DFT results

HSE06 at r2SCAN's lattice gives the (Hf_{Si}–C_{Si}) defect complex in beta-Si₃N₄ (charge -3, C1 symmetry, local vibrational mode: the highest of 2 found about its light atoms, mainly a stretch of N-C) (remark: the defect has a further local mode, which wasn't calculated) a wave number within the harmonic approximation of 1279 cm⁻¹. r2SCAN+rVV10 predicts that a gain peak (mostly the scissor of NH2 bonded to N and Ru) in the infrared difference spectrum (after less before, reacting groups only, field normal to the surface, 20 cm-1 line width) of the step N2H4 → NHNH2* + H* (N2H4 dissociates at a bond to H) on bare (0001)-oriented Ru (lateral cell size 1.0 nm²) (remark: such values missed their lab check in r2SCAN+rVV10; the product may have lower forms) has a wave number (harmonic) of 1594 cm⁻¹. r2SCAN+rVV10 gives a loss peak (mostly the O-H stretch of hydrogen-bonded OH bonded to Si; the lower in wavenumber of 2 such) in the infrared difference spectrum (after less before, reacting groups only, field normal to the surface, 20 cm-1 line width) of the step O-H* + O-Hf(C5H5)(NMe2)2* → (O)2Hf(C5H5)(NMe2)* + HNMe2 (earlier: HfCp(NMe2)3 binds at O-H and loses NMe2 as HNMe2) on amorphous SiO2 with 4.1 OH per nm² (1.5 nm² cell) (remark: such values missed their lab check in r2SCAN+rVV10; one small patch, and a learned potential made the glass; the product may have lower forms) a wave number (harmonic) of 3025 cm⁻¹. HSE06 at r2SCAN's lattice gives Nᵢ in diamond cubic Si in No. 227 (charge 0, Cs symmetry, local vibrational mode: the 3rd highest of 4, mostly of atoms other than the defect's N) a harmonic frequency calculated in the 64-atom host supercell with one k-point of 547 cm⁻¹. rev-vdW-DF2 predicts that the band of the antisymmetric Si-Cl stretch of Cl bonded to Si (mixed with the skeletal bend at Si bonded to three Cl and O; 2 modes per cell) at the reacting site after the step O-H* + SiCl4 → O-SiCl3* + HCl on hydroxyl-terminated α-Al₂O₃(0001) (15.3 μ-OH/nm²) (lateral cell size 1.4 nm²) (remark: such values missed their lab check in r2SCAN+rVV10; the product may have lower forms; less sure, as it couples to atoms that were held) has a mean harmonic wavenumber weighted by IR intensity of 517 cm⁻¹. PBEsol predicts that the band of the bend of NH bonded to three Al (12 modes per cell) on (NH₂ + H)/AlN(101̄0) at full coverage (one NH₂ atop each surface Al, one H atop each surface N) (lateral cell size 0.9 nm²) has a mean harmonic wavenumber weighted by IR intensity of 953 cm⁻¹. rev-vdW-DF2 gives the band of the bend of OH bonded to Hf (one mode per cell) at the reacting site before the step O-H* + ZnEt2 → O-ZnEt* + C2H6 on hydroxylated monoclinic HfO₂(1̄11) with terminal and bridging OH densities of 2.3 and 2.3 nm⁻² respectively (lateral cell size 1.3 nm²) (remark: such values missed their lab check in r2SCAN+rVV10) a wave number (harmonic) of 680 cm⁻¹. r2SCAN gives the (Hᵢ–Hᵢ) defect complex in 4H-SiC (4H polytype, charge 0, C3v symmetry, local vibrational mode: the 2nd highest of 3, mainly a rattling of the whole H2 molecule, 2-fold degenerate) a wave number within the harmonic approximation of 1278 cm⁻¹ and a harmonic frequency from the reduced set of displacements used to compare functionals of 1286 cm⁻¹.